DFT results

* MgHf11Si8 (space group P4/m): DFT-PBE volume per atom 18 Å3/atom